Simulation summary

At the rev-vdW-DF2//r²SCAN+rVV10 level, the reaction O-H* + Mo(NMe2)4 → O-Mo(NMe2)3* + HNMe2 (Mo(NMe2)4 = tetrakis(dimethylamido)molybdenum) at a full inhibitor layer of acetic acid (bound by AcOH + OH* → C2H3O2* + H2O; 3.4 per nm²), less one molecule per cell, on a-SiO$_2$ with an OH site density of 4.1 sites/nm² (1.45 nm² supercell) (remark: not checked against measurements; from a constrained structure, not a true saddle; one patch of a glass that a learned potential made; the slab has a lower form) shows a transition-state energy (relative to the separated reactants) of -0.47 eV and an activation barrier (from the adsorbed state) of 0.14 eV.